DFT results

Compound  Space group  Case  Theory  Remark  Result
Ta5Si3  Fmmm  point defect Co_Si (site 1 of 3), 1 out of 12  MS-PBEl  -  DOS within ~0.4 eV of E_F 0.407 states/eV per atom
Ca2GaAl2  C2/m  neutral point defect V_Al (4-fold site), 30-atom host supercell  r2SCAN+SOC  -  DOS within ~0.4 eV of E_F 0.466 states/eV per atom
GeSb2Te4  R3m  point defect Mo_Ge, 1 out of 4  r2SCAN+rVV10  doubtful: the moment doesn't fit the electron count, so bands are partly filled on this k-mesh  computed energy separation between the highest filled and lowest empty states 0.000 eV
Na2PdCl6  R-3  2D sheet, 2-layer slab  r2SCAN+D3(BJ)  -  valence band maximum below the vacuum level 8.1 eV
YScNb2Ge2  P4mm  neutral point defect V_Ge (next to 4 Nb, 1 Sc and 4 Y), 24-atom cell, chemical potentials of the pure elements  vdW-DF-cx  doubtful: it includes the strain energy of another functional's geometry  E_f 4.0 eV
Sb6STe8  Cm  sheet, 2 layers  HSE06+D3  -  mean nearest-neighbor separation 2.911 Å; height difference Δz between the highest and lowest atoms 17.70 Å; mean interlayer distance 10.31 Å
pyrochlore In2Ir2O7  -  -  r2SCAN meta-GGA  -  VRH Poisson's ratio 0.310; v_L (polycrystal) 5.954 km s⁻¹; polycrystalline transverse sound velocity 3.127 km s⁻¹; θ_D from elastic constants 462.5 K
Hf2Zr3MoN6  P31m  neutral Mo-on-Hf antisite, 36-atom cell, from the pure elements  PET-OMat-S (machine-learned potential)  -  E_f 3.5 eV